DFT results

Compound, Space group, Case, Method, Remark, A_iso(¹³C) [MHz], Dipolar ¹³C hyperfine coupling constant T (A∥ = a_iso + 2T) [MHz], Spin density integrated over the atom's Voronoi cell [electrons]
4H-silicon carbide, P63mc, "Mg-P pair (Mg(Si)–P(C)), 4H polytype, charge +1, spin 1, on the quasi-cubic site of C and the quasi-cubic site of Si, about Cs symmetry, nucleus: C with 4 Si at 1.87 to 1.90 Å, 2.85 Å from the atom with the most spin, mean of 2 alike", DD-PBE0 on HSE06 geometries, -, 4.90, 2.84, 0.052
cubic diamond (carbon), -, "Al-B pair (Al(C)–B(C)), charge +1, spin 1/2, about Cs symmetry, nucleus: C with 3 C at 1.50 Å and 1 Al at 1.84 Å, with the most spin", PBEsol on HSE06 geometries, probably depends on the cell's size, 14.2, 19.9, 0.161